[HSE06] Ag2KFrTe2 [P-3m1, no. 164]: energy of formation = -0.8 eV per atom
[optB88-vdW] Pd2Ti2SiGe [Pmc2_1, no. 26], superlattice with 4/4 periodicity (remark: doubtful: it includes the strain energy of another functional's geometry): energy of formation = -0.7 eV per atom
[rev-vdW-DF2] WNbSe2S2 [P3m1], 4 + 4 superlattice: energy of formation = -0.9 eV per atom
[AM05] AgCuCo4 [P4/mmm, no. 123], superlattice with 1/1 periodicity (remark: doubtful: it includes the strain energy of another functional's geometry): energy of formation = 0.2 eV per atom
[r²SCAN] Zr8TeSe2S [P2/m, no. 10], superlattice with 2/2 periodicity: energy of formation = -1.0 eV per atom
[PBEsol] Pt4Fe2WMo [P4/mmm, no. 123], superlattice with 1/1 periodicity: energy of formation = -0.3 eV per atom
[PET-OMat-S (machine-learned potential)] Al3RuNi [Cmme, no. 67], superlattice with 2/2 periodicity: energy of formation = -0.6 eV per atom
[HSE06] TaTeSe3 [Ama2, no. 40]: energy of formation = -0.5 eV per atom
[r²SCAN] AlB2-type calcium disilicide: energy of formation = -0.3 eV per atom [measured: CaSi2 (C12, R-3m): formation enthalpy = -151 kJ/mol (298 K)]
[PET-OMat-S (machine-learned potential)] MnAsTe2 [R-3m], 1 + 1 superlattice: energy of formation = 0.1 eV per atom
[PBEsol] Zr3Ti3Sn2 [P-6m2], 1 + 1 superlattice: energy of formation = -0.3 eV per atom
[r²SCAN] ZnPd2Ag2Sr2Ge3 [P-4m2, no. 115], superlattice with 1/1 periodicity: energy of formation = -0.5 eV per atom